formula & symmetry & case & functional & remark & result & expt. \\
\hline
platinum(II) sulfide (PtS) & P4$_{2}$/m & - & r²SCAN & - & bulk elastic modulus 159 GPa & - \\
CuAl3P2Se2 & P-4m2 & - & HSE06 & - & theoretical energy band gap 1.90 eV & - \\
ScZr$_{2}$Co$_{4}$Ge$_{2}$Si$_{2}$ & Immm & - & r²SCAN & - & mean atomic volume 14.5 Å³/atom & - \\
TiNb2Mo2Tc2 & I4/mmm & - & r²SCAN & - & mean atomic volume 15.8 Å³/atom & - \\
lanthanum sulfide iodide (LaSI) & Pbca & - & HSE06 & - & theoretical energy band gap 3.16 eV & - \\
Ba5W4O15 & P-3m1 & - & r²SCAN & - & E$_{f}$ -2.79 eV per atom & - \\
Y$_{7}$As$_{3}$Se$_{6}$ & P$\bar{3}$1m & - & r²SCAN & - & magnetization M 0.00 μB per atom & - \\
CdZn(NH2)F3 & Pmn21 & - & derived from HSE06, and from the study of self-trapping (r2SCAN, with the carrier's self-interaction removed), with any spin-orbit correction & - & theoretical energy gap, corrected for any spin-orbit coupling, minus the depth of the self-trapped hole (STH) state measured from the VBM 1.77 eV & - \\
PbBi$_{2}$O$_{4}$ & P2 & - & optB86b-vdW & - & mean atomic volume 18.2 Å³/atom & - \\
InTi$_{4}$N$_{5}$ & R$\bar{3}$m & - & r²SCAN & - & E$_{f}$ -1.55 eV per atom & - \\
Co$_{6}$ZnGa$_{5}$ & P$\bar{3}$m1 & - & r²SCAN & - & ρ$_{calc}$ 9.09 g cm⁻³; signed distance to the hull of all other phases (positive above) 5 meV per atom; E$_{coh}$ 3.83 eV per atom; total DOS at the Fermi energy 0.24 per eV per atom & - \\
BiV$_{3}$O$_{9}$(010) & C222$_{1}$ & - & band alignment in G0W0 (on r2SCAN's bands) & about 0.5 eV less on a face of like energy; a learned potential puts a cut that couldn't be used 0.06 J/m² lower & G0W0 ionization potential 9.99 eV; electron affinity χ of the lowest-energy surface from G_0W_0 5.58 eV & - \\
LiCl·H$_{2}$O(132) & Cmcm & - & r2SCAN+rVV10 & perhaps lowered by a distortion & surface energy per unit area 0.20 J/m² & - \\
SrZn3Te4 & I-42m & - & HSE06 & - & theoretical direct band gap 1.86 eV & - \\
CsRbBa2Hf2Ta2O12 & P-4m2 & - & r²SCAN & - & ρ$_{calc}$ 8.28 g cm⁻³; signed distance to the hull of all other phases (positive above) 27 meV per atom; E$_{coh}$ 6.65 eV per atom & - \\
sodium gallate (NaGaO$_{2}$) & Pna2$_{1}$ & - & r²SCAN & - & shear modulus of elasticity 35 GPa; Young's modulus 91 GPa & - \\
β-ZnP2 & P21/c & no spin & r²SCAN & - & E$_{f}$ -0.33 eV per atom & ZnP2 (tetragonal, P41212): formation enthalpy = -101.7 kJ/mol (298 K) \\
dibarium nitride (Ba$_{2}$N) & P$\bar{3}$m1 & - & r2SCAN+rVV10 & - & magnetization M 0.00 μB per atom & - \\
ZrWTeO8 & P1 & - & r²SCAN & - & mean atomic volume 12.2 Å³/atom & - \\
Li$_{47}$MoO$_{24}$ & Pm & - & r²SCAN & - & magnetization M 0.00 μB per atom & - \\
CdAlSbTe(10$\bar{1}$4) & R3m & - & r2SCAN+rVV10 & - & surface energy per unit area 0.69 J/m² & - \\
CuAl$_{2}$PN$_{4}$ & Pmc2$_{1}$ & - & r²SCAN & - & shear modulus of elasticity 119 GPa; Young's modulus 302 GPa & - \\
rubidium hexafluorohafnate (Rb$_{2}$HfF$_{6}$) & P$\bar{3}$m1 & - & r²SCAN & - & bulk elastic modulus 28 GPa & - \\
nickel(II) nitrate (Ni(NO$_{3}$)$_{2}$) & R$\bar{3}$ & - & r2SCAN+U+rVV10 & the magnetic order is undecided & magnetization M 0.22 μB per atom & - \\